DFT results

Compound  Case  Functional  Remark  Result
amorphous Si3N4 surface with 4.3 NH2 nm⁻² and 4.3 NH nm⁻²  reaction N-H* + MoO2Cl2 → N-MoO2Cl* + HCl at a full inhibitor layer of benzenethiol (bound by PhSH + NH2* → C6H5S* + NH3; 3.4 per nm²), less one molecule per cell,, supercell area 1.16 nm², p_gas = 10 Pa  transition-state theory on ωB97M-V//r²SCAN+rVV10  not checked against measurements; its edge-sharing tetrahedra may be unusually reactive; one patch of a glass that a learned potential made; other bonds change too; the slab has a lower form; with estimated vibrations  log10 of the net rate per site in s⁻¹ at 250 °C, for this reaction in the absence of competing ones -4.2; log10 of the net rate per site in s⁻¹ at 400 °C, for this reaction in the absence of competing ones -3.3; log10 of the net rate per site in s⁻¹ at 550 °C, for this reaction in the absence of competing ones -2.7
amorphous HfO2 with 6.7 OH per nm²  reaction C4H9S* → C4H8 + S* + H* at a full inhibitor layer of butanethiol (bound by BuSH + OH* → C4H9S* + H2O; 3.3 per nm²), 1.19 nm² cell  transition-state theory on r²SCAN+rVV10  this method missed its lab check on layers' densities and losses; one patch of a glass that a learned potential made; with estimated vibrations  log10 of the net rate per site in s⁻¹ at 150 °C, for this reaction in the absence of competing ones -10.5; log10 of the net rate per site in s⁻¹ at 250 °C, for this reaction in the absence of competing ones -6.1; log10 of the net rate per site in s⁻¹ at 350 °C, for this reaction in the absence of competing ones -3.1; log10 of the net rate per site in s⁻¹ at 450 °C, for this reaction in the absence of competing ones -0.9
non-crystalline Al2O3 with 7.2 surface OH groups per square nanometer  reaction [C2H5O]* + HfCl4 → Cl* + [C2H5O]HfCl3 at a full inhibitor layer of ethanol (bound by EtOH + OH* → C2H5O* + H2O; 5.4 per nm²), supercell area 1.11 nm², p_gas = 10 Pa  transition-state theory on rev-vdW-DF2//r²SCAN+rVV10  not checked against measurements; from a constrained structure, not a true saddle; one patch of a glass that a learned potential made; the slab has a lower form; with estimated vibrations  log10 of the net rate per site in s⁻¹ at 150 °C, for this reaction in the absence of competing ones 1.6; log10 of the net rate per site in s⁻¹ at 250 °C, for this reaction in the absence of competing ones 1.2; log10 of the net rate per site in s⁻¹ at 350 °C, for this reaction in the absence of competing ones 1.1
clean TiN(100) surface  reaction MoO2Cl2 → MoO2Cl* + Cl*, supercell area 1.16 nm², p_gas = 10 Pa  transition-state theory on optB88-vdW//r²SCAN+rVV10  r2SCAN+rVV10 missed its lab check on sticking probabilities; the product can fall back, so it assumes a further step that takes 1 s  log10 of the net rate per site in s⁻¹ at 150 °C, for this reaction in the absence of competing ones -6.5; log10 of the net rate per site in s⁻¹ at 250 °C, for this reaction in the absence of competing ones -5.2; log10 of the net rate per site in s⁻¹ at 350 °C, for this reaction in the absence of competing ones -4.3; log10 of the net rate per site in s⁻¹ at 450 °C, for this reaction in the absence of competing ones -3.6
amorphous SiO2 with 4.1 OH per nm²  reaction [C4H10O3P]* + Ru(dmbd)(CO)3 → [C4H10O3P]Ru(dmbd)(CO)2* + CO (Ru(dmbd)(CO)3 = tricarbonyl(2,3-dimethylbutadiene)ruthenium) at a full inhibitor layer of butylphosphonic acid (bound by BuPO3H2 + OH* → PC4H10O3* + H2O; 3.4 per nm²), 1.45 nm² cell, gas at 10 Pa  transition-state theory on HSE06-D3(BJ)//r²SCAN+rVV10  not checked against measurements; an unconfirmed saddle; one patch of a glass that a learned potential made; the slab has a lower form; with estimated vibrations  log10 of the net rate per site in s⁻¹ at 150 °C, for this reaction in the absence of competing ones -12.7; log10 of the net rate per site in s⁻¹ at 250 °C, for this reaction in the absence of competing ones -10.5; log10 of the net rate per site in s⁻¹ at 350 °C, for this reaction in the absence of competing ones -8.9
bare Ru(0001) surface  reaction Ti(NMe2)4 → Ti(NMe2)3* + NMe2* (Ti(NMe2)4 = tetrakis(dimethylamido)titanium) at a full inhibitor layer of bis(dimethylamino)dimethylsilane (bound by SiMe2(NMe2)2 → SiC6H17N2* + ½ H2; 1.9 per nm²), supercell area 1.57 nm², p_gas = 10 Pa  transition-state theory on optB88-vdW//r²SCAN+rVV10  not checked against measurements; a structure isn't fully relaxed; from a constrained structure, not a true saddle; the final products' energy is unknown; the inhibitors move aside, over an unknown barrier; with estimated vibrations  log10 of the net rate per site in s⁻¹ at 150 °C, for this reaction in the absence of competing ones -28.9; log10 of the net rate per site in s⁻¹ at 250 °C, for this reaction in the absence of competing ones -24.7; log10 of the net rate per site in s⁻¹ at 350 °C, for this reaction in the absence of competing ones -21.8
bare Mo(110) surface  reaction [C4H9S]* + MoCp2H2 → H* + [C4H9S]MoH(C5H5)2* (MoCp2H2 = bis(cyclopentadienyl)dihydridomolybdenum) at a full inhibitor layer of butanethiol (bound by BuSH → C4H9S* + ½ H2; 5.9 per nm²), less one molecule per cell,, supercell area 1.54 nm², p_gas = 10 Pa  transition-state theory on r²SCAN+rVV10  not checked against measurements; from a constrained structure, not a true saddle; the product can fall back, so it assumes a further step that takes 1 s; the top may be a constrained point on the way into the layer; with estimated vibrations  log10 of the net rate per site in s⁻¹ at 150 °C, for this reaction in the absence of competing ones -9.0; log10 of the net rate per site in s⁻¹ at 250 °C, for this reaction in the absence of competing ones -9.6; log10 of the net rate per site in s⁻¹ at 350 °C, for this reaction in the absence of competing ones -10.3
La2O3(0001) (hexagonal, hydroxylated, 10.0 OH/nm²)  reaction BuSH → SBu* + H* (by S-H scission; BuSH = butanethiol), supercell area 1.20 nm², p_gas = 10 Pa  transition-state theory on r²SCAN+rVV10  this method missed its lab check on sticking probabilities; includes a rearrangement of the surface; no saddle was found; the product can fall back, so it assumes a further step that takes 1 s; the slab has a lower form; the surface has many forms, and lower ones may exist; with estimated vibrations  log10 of the net rate per site in s⁻¹ at 150 °C, for this reaction in the absence of competing ones 0.9; log10 of the net rate per site in s⁻¹ at 250 °C, for this reaction in the absence of competing ones -1.8; log10 of the net rate per site in s⁻¹ at 350 °C, for this reaction in the absence of competing ones -3.7; log10 of the net rate per site in s⁻¹ at 450 °C, for this reaction in the absence of competing ones -5.0
bare Cu(111) surface  reaction MeSO3H → O3SMe* + H* (by O-H scission; MeSO3H = methanesulfonic acid), supercell area 0.88 nm², p_gas = 10 Pa  transition-state theory on r²SCAN+rVV10  this method missed its lab check on sticking probabilities; assumes that the H is carried off  log10 of the net rate per site in s⁻¹ at 150 °C, for this reaction in the absence of competing ones 4.4; log10 of the net rate per site in s⁻¹ at 250 °C, for this reaction in the absence of competing ones 4.2; log10 of the net rate per site in s⁻¹ at 350 °C, for this reaction in the absence of competing ones 3.9; log10 of the net rate per site in s⁻¹ at 450 °C, for this reaction in the absence of competing ones 3.5
m-ZrO2(-111) hydroxylated with 4.5 bridging OH nm⁻²  reaction O-H* + Ru(dmbd)(CO)3 → O-Ru(CO)3(dmbd·H)* (Ru(dmbd)(CO)3 = tricarbonyl(2,3-dimethylbutadiene)ruthenium), supercell area 1.33 nm², p_gas = 10 Pa  transition-state theory on r²SCAN+rVV10  this method missed its lab check on sticking probabilities; a higher saddle may lie on the way; a lower path may exist; the product can fall back, so it assumes a further step that takes 1 s; with estimated vibrations  log10 of the net rate per site in s⁻¹ at 150 °C, for this reaction in the absence of competing ones -11.0; log10 of the net rate per site in s⁻¹ at 250 °C, for this reaction in the absence of competing ones -11.8; log10 of the net rate per site in s⁻¹ at 350 °C, for this reaction in the absence of competing ones -12.5; log10 of the net rate per site in s⁻¹ at 450 °C, for this reaction in the absence of competing ones -13.0
AlN(0001) terminated by 75% Al-NH2 and 25% Al-NH3, following the surface step N-H(s) + MoO2Cl2 → N-MoO2Cl(s) + HCl  reaction MoO2Cl* + H2 → MoHOCl(OH)*, supercell area 1.00 nm², p_gas = 10 Pa  transition-state theory on r²SCAN+rVV10  not checked against measurements; the polar slab has an unscreened field; the precursor's own reaction is doubtful; the product can fall back, so it assumes a further step that takes 1 s; the reference surface relaxed to a lower form; with estimated vibrations  log10 of the net rate per site in s⁻¹ at 150 °C, for this reaction in the absence of competing ones -22.2; log10 of the net rate per site in s⁻¹ at 250 °C, for this reaction in the absence of competing ones -20.3; log10 of the net rate per site in s⁻¹ at 350 °C, for this reaction in the absence of competing ones -19.0; log10 of the net rate per site in s⁻¹ at 450 °C, for this reaction in the absence of competing ones -18.2
bare W(110) surface  reaction [C4H7O]* + Ru(tmm)(CO)3 → [C4H7O]Ru(tmm)(CO)2* + CO (Ru(tmm)(CO)3 = tricarbonyl(trimethylenemethane)ruthenium) at a full inhibitor layer of butanal (bound by butanal → C4H7O* + ½ H2; 4.0 per nm²), less one molecule per cell,, supercell area 1.48 nm², p_gas = 10 Pa  transition-state theory on rev-vdW-DF2//r²SCAN+rVV10  not checked against measurements; from a constrained structure, not a true saddle; the product can fall back, so it assumes a further step that takes 1 s; with estimated vibrations  log10 of the net rate per site in s⁻¹ at 150 °C, for this reaction in the absence of competing ones -9.3; log10 of the net rate per site in s⁻¹ at 250 °C, for this reaction in the absence of competing ones -8.0; log10 of the net rate per site in s⁻¹ at 350 °C, for this reaction in the absence of competing ones -6.7
bare TiSi2(001) in the C54 phase  reaction MoO2Cl2 → MoO2Cl* + Cl* at a full inhibitor layer of ethanol (bound by EtOH → C2H5O* + H*; 5.1 per nm²), supercell area 1.57 nm², p_gas = 10 Pa  transition-state theory on optB88-vdW//r²SCAN+rVV10  not checked against measurements; from a constrained structure, not a true saddle; the product can fall back, so it assumes a further step that takes 1 s; the slab has a lower form; the top may be a constrained point on the way into the layer; with estimated vibrations  log10 of the net rate per site in s⁻¹ at 250 °C, for this reaction in the absence of competing ones -2.4; log10 of the net rate per site in s⁻¹ at 400 °C, for this reaction in the absence of competing ones -5.0; log10 of the net rate per site in s⁻¹ at 550 °C, for this reaction in the absence of competing ones -6.6
Cu2O(100) with 5.6×10¹⁴ cm⁻² bridging OH (copper native oxide model)  reaction O-H* + MoOCl4 → O-MoOCl3* + HCl, supercell area 1.43 nm², p_gas = 10 Pa  transition-state theory on optB88-vdW//r²SCAN+rVV10  r2SCAN+rVV10 missed its lab check on sticking probabilities; a spin crossing wasn't calculated; an electron probably moves on adsorption; with estimated vibrations  log10 of the net rate per site in s⁻¹ at 150 °C, for this reaction in the absence of competing ones 4.2; log10 of the net rate per site in s⁻¹ at 250 °C, for this reaction in the absence of competing ones 4.2; log10 of the net rate per site in s⁻¹ at 350 °C, for this reaction in the absence of competing ones 4.1; log10 of the net rate per site in s⁻¹ at 450 °C, for this reaction in the absence of competing ones 4.1
Cl/Si0.5Ge0.5(100)-(2×1) (two Cl per dimer, one on each atom)  reaction B2H6 → B2H5* + H*, supercell area 1.22 nm², p_gas = 10 Pa  transition-state theory on rev-vdW-DF2//r²SCAN+rVV10  this method missed its lab check on sticking probabilities; a lower path may exist; one random arrangement of the alloy; the product can fall back, so it assumes a further step that takes 1 s; with estimated vibrations  log10 of the net rate per site in s⁻¹ at 150 °C, for this reaction in the absence of competing ones -19.6; log10 of the net rate per site in s⁻¹ at 250 °C, for this reaction in the absence of competing ones -18.2; log10 of the net rate per site in s⁻¹ at 350 °C, for this reaction in the absence of competing ones -17.2; log10 of the net rate per site in s⁻¹ at 450 °C, for this reaction in the absence of competing ones -16.5